First-principles data

formula & space group & theory & computed largest E$_{g}$ near the Fermi energy [eV] & computed highest occupied to lowest unoccupied eigenvalue gap [eV] \\
\hline
HgZn2S3 & R3 & MS1 & 1.329 & 1.329 \\